Computed values

GaAlSTeSe (space group P1), P1 order with 36% unlike pairs
functional: DFT (PBEsol)
average volume per atom: 25.9 Å³ per atom

orthorhombic NiGe (space group Pnma), -1.5% uniaxial strain along [001], other dimensions held
functional: DFT (PBEsol)
D(E) averaged from about 0.2 eV below to about 0.2 eV above EF: 0.262 states/eV per atom
E_strained − E_unstrained: 2.058 meV/atom
uniaxial stress (tension positive): -3.225 GPa

InPtCoMg (space group P4/mmm, No. 123)
functional: DFT (PBEsol)
average volume per atom: 15.1 Å³ per atom

Bi2CdK2Rb2 (space group R-3m, No. 166)
functional: B3LYP
computed bandgap energy: 1.24 eV

Ba2BiAsO6 (space group Fm-3m)
functional: DFT-LDA
E_f: -2.32 eV atom⁻¹

InNi2Ti (space group P4/mmm, No. 123)
functional: DFT (PBEsol)
lowest q = 0 optical phonon frequency ν_opt (minus sign if imaginary): 110.9 1/cm

lead titanate (space group R-3c, No. 167)
functional: SevenNet-l3i5 (machine-learned potential)
E_f: -2.29 eV atom⁻¹
experiment: PbTiO3 (distorted CaTiO3 type, P4mm): formation enthalpy -286.5 kcal/mol (298 K)

NiWP (space group P-62m, No. 189)
functional: MACE-MPA-0 (machine-learned potential)
average volume per atom: 12.2 Å³ per atom